Computed values

Nd2Hg7 in #164 / r²SCAN / bulk modulus B0 61 GPa
Bi13O20 in #197 / r²SCAN+rVV10 / bulk modulus B0 63 GPa
ordered GaSb0.125As0.875 in #216 / r²SCAN / bulk modulus B0 69 GPa
GaSiO3 in #1 / r²SCAN / bulk modulus B0 33 GPa
Ni5InAl2 in I4/mmm / r²SCAN / bulk modulus B0 173 GPa
BaTaO3 in Pm-3m / r²SCAN / bulk modulus B0 196 GPa
Y2Ni3Rh in #166 / r²SCAN / bulk modulus B0 138 GPa
Ca2CdTeO6 in #14 / r²SCAN+rVV10 / bulk modulus B0 138 GPa
Ta9O21(PO4) in #82 / r²SCAN+rVV10 / bulk modulus B0 200 GPa
Ti2Cr2C3 in #166 / r²SCAN / bulk modulus B0 161 GPa
Pr3P2Se in #164 / r²SCAN / bulk modulus B0 78 GPa
Hf5N2 in C2/c / LDA / bulk modulus B0 183 GPa
ZrNi3As2 in #12 / r²SCAN+rVV10 / bulk modulus B0 179 GPa
Hf2CoAl3 in #166 / r²SCAN / bulk modulus B0 135 GPa
Sc6Ru5 in #71 / r²SCAN / bulk modulus B0 122 GPa
Ta11Ru4 in P42/mnm / GGA-PBEsol / bulk modulus B0 247 GPa
FeCu3Al6 in #156 / r²SCAN / bulk modulus B0 116 GPa
La4PdCu3 in #6 / LDA / bulk modulus B0 64 GPa
AgZn2AlSe4 in #82 / r²SCAN / bulk modulus B0 63 GPa
half-Heusler NbRuSb / r²SCAN+rVV10 / bulk modulus B0 187 GPa
LiGeSbSe3 in #4 / r²SCAN+rVV10 / bulk modulus B0 27 GPa
NiCu2 in #164 / r²SCAN+rVV10 / bulk modulus B0 192 GPa
Ca2Mg12Pt7 in #174 / r²SCAN / bulk modulus B0 77 GPa
VPd6Au in P4/mmm / r²SCAN / bulk modulus B0 182 GPa
UPtGe in Pnma / r²SCAN / bulk modulus B0 120 GPa
Ag2CdSiSe3S in #7 / r²SCAN+rVV10 / bulk modulus B0 54 GPa
La5GeS4 in #87 / r²SCAN+rVV10 / bulk modulus B0 79 GPa
Ni2Te4Br in R-3m / r²SCAN+rVV10 / bulk modulus B0 54 GPa
Pm4HgSe3 in #139 / r²SCAN / bulk modulus B0 73 GPa
NiIrSb6 in C2/m / r²SCAN+rVV10 / bulk modulus B0 95 GPa
AgCSO3F3 in #148 / r²SCAN+rVV10 / bulk modulus B0 17 GPa
TaPd5 in #65 / r²SCAN / bulk modulus B0 201 GPa